Formula, Symmetry, Functional, Density [g/cm³], Energy above competing phases [meV/atom], Cohesive energy [eV/atom]
Cs3Li3Sb2, R-3m, DFT-r2SCAN, 3.43, 33, 2.11
Ba3Zn2As2O2, C2/m, DFT-r2SCAN, 5.97, 48, 3.94